Simulation summary

DFT-r2SCAN gives amorphous Ti43Zr30Si27 (remark: a learned potential made the glass; the density missed its lab check) a mean coordination by solid-angle shells of 11.883 and a mean bond length by solid-angle shells of 2.942 Å.